Simulation summary

4H-SiC, hydrogen–scandium complex (H<sub>i</sub>–Sc<sub>Si</sub>), 4H polytype, charge 0, Cs symmetry, local vibrational mode: the 3rd highest of 4, a bend or wag of H across its bond to C | PBEsol at r2SCAN's lattice (remark: may lie within the host's longitudinal optical band) | harm. freq. 954 cm-1